Calculated properties

Q: What does r²SCAN give for orthorhombic CaY$_2$O$_4$ (Cmcm)?
A: The mass per unit volume is 4.74 g/cc, the energy relative to the most stable decomposition products is 74 meV per atom and the atomisation energy per atom is 6.71 eV atom⁻¹.